First-principles data

With HISS, we obtain for cubic HfZr<sub>3</sub>CN<sub>3</sub> [Pm-3m, no. 221] a density of states within about 0.4 eV of the Fermi level of 0.246 states/eV per atom. With TM, we obtain for a neutral Ag vacancy (site 2 of 2) in monoclinic CsRbAg<sub>2</sub>HfSe<sub>4</sub> [P2, no. 3] (supercell size: 36 atoms) a calculated widest gap near the Fermi level of 1.915 eV and a calculated gap between filled and empty levels of 0.000 eV.